When Mo4Ti (space group R-3m) is calculated with DFT-PBEsol, the energy of formation is -0.15 eV per atom.
When CaMgIn (space group P31m) is calculated with HSEsol, the density of states within about 0.4 eV of the Fermi level is 0.476 states/eV per atom.
We ran hybrid DFT (HSE06) on an antimony-for-sulfur substitution (SbS) in CoNa2S2 (space group Ibam) (1 out of 12) and found that its density of states within about 0.4 eV of the Fermi level is 0.047 states/eV per atom, its spin polarisation near the Fermi level is 84.74 %, its net spin moment of the cell is 17 μB and its largest spin moment on one atom is 2.446 μB.
When the (001) surface of HgS (space group P42/mnm) (12.5 Å film) is calculated with r²SCAN+D3(BJ), the calculated smallest direct gap is 0.770 eV. In experiments on bulk HgS (red HgS, P3121), the band gap is 2.1 eV.
When the (11-20) surface of TiSiC2 (space group R3m) (7.9 Å film) is calculated with hybrid DFT (HSE06) (remark: doubtful: the cells may differ in a second way, such as a distortion that only some of them made, so their differences needn't come from the stated change), the calculated band gap is 0.73 eV.
When a hafnium-for-cobalt substitution (HfCo) in epsilon-CoSi (Hf doping level: 25%) is calculated with DFT (r2SCAN), the lattice constant a is 4.665 Å, the mean distance from the doped site to its 13 nearest neighbours is 2.724 Å and the change in volume per atom is 20.03 %.
We ran hybrid DFT (HSE06) on the (10-10) surface of Mg3Ir2PtIn3 (space group P-62m) (13.2 Å film) (remark: doubtful: it includes the strain energy of another functional's geometry) and found that its surface energy is 1.17 J/m².
We ran DFT-PBEsol on an antimony-for-copper substitution (SbCu) in L21 AlCu2Ti (1 out of 16) and found that its density of states within about 0.4 eV of the Fermi level is 0.529 states/eV per atom.
When a ruthenium-for-bismuth substitution (RuBi) (site 2 of 2) in β-BiO4Ta (1 out of 4) is calculated with DFT (LDA), the net spin moment of the cell is 3 μB and the largest spin moment on one atom is 2.154 μB.
When the GeNiTa(001) surface (space group Pnma) (d_slab = 14.2 Å) is calculated with hybrid DFT (HSE06), the work function is 4.29 eV.
We ran HSEsol on neutral carbon at an interstitial site (C(i)) in AgGe2Sr2 (space group C2/m) (periodic cell with 30 atoms) and found that its density of states within about 0.4 eV of the Fermi level is 0.264 states/eV per atom.
When the (001) surface of VPd2NiGe2 (space group P21/m) (14.4 Å film) is calculated with DFT-PBEsol, the net moment is 0.18 μB per atom.
We ran hybrid DFT (HSE06) on Cd3MgN8Ti4 (space group P1) and found that its density is 5.118 g/cm³, its mean distance to the nearest neighbour is 1.985 Å, its lattice constant a is 5.417 Å, its lattice constant b is 5.818 Å, its lattice constant c is 6.848 Å and its mean distance from Cd to its 4 nearest neighbours is 2.270 Å.
When a neutral boron vacancy (VB) in Al2As4BGa (space group Pmm2) (64 atoms per supercell, pure elements as reference) is calculated with DFT (LDA) (remark: doubtful: it includes the strain energy of another functional's geometry), the defect formation energy is 1.44 eV.
We ran DFT (r2SCAN) on a lithium-for-silver substitution (LiAg) in AgGa2LaRh (space group Cmme) (1 out of 6) and found that its density of states within about 0.4 eV of the Fermi level is 0.506 states/eV per atom.
When a selenium-for-fluorine substitution (SeF) (2-fold site) in BaF5Y (space group C2/c) (1 out of 20) is calculated with DFT-PBEsol, the calculated widest gap near the Fermi level is 4.218 eV and the calculated gap between filled and empty levels is 0.444 eV.
When a (11-20) film of As2BeK2Rb2 (about 8 Å thick, orientation given in the ordered crystal's axes, with magnesium in place of the outermost beryllium) is calculated with DFT-PBEsol, the electron affinity is 2.64 eV.
We ran DFT-PBEsol on the HfNi2Si2(100) surface (space group P4/nmm) (d_slab = 7.4 Å) and found that its work function is 4.49 eV.
We ran DFT (r2SCAN) on AlCrMnTi (space group F-43m) (remark: doubtful) and found that its calculated band gap is 0.00 eV.
When a neutral Zn-on-Ge antisite in BaAuZn2Ge (space group I4mm) (25-atom cell) is calculated with HSE12, the density of states within about 0.4 eV of the Fermi level is 0.299 states/eV per atom.
When the F6PdSr(11-20) surface (space group R-3m) (d_slab = 14.5 Å) is calculated with DFT-PBEsol, the electron affinity is 6.69 eV.
We ran hybrid DFT (HSE06) on the GaIn2N4Sc(010) surface (space group C2/m) (d_slab = 6.4 Å) and found that its calculated band gap is 1.01 eV.
We ran DFT-PBEsol on a neutral aluminum interstitial (Al(i)) in Al2Co (space group P4/mmm) (periodic cell with 24 atoms) and found that its density of states within about 0.4 eV of the Fermi level is 0.509 states/eV per atom.
We ran hybrid DFT (HSE06) on Zr5Ti3Pd2Au2 (space group Imm2) and found that its energy of formation is -0.44 eV per atom.